Computed values

According to PBE, HfSnSi2O8 in I-4m2 (-3.6% biaxial strain in the (001) plane, other dimensions held) has a calculated Eg of 3.43 eV.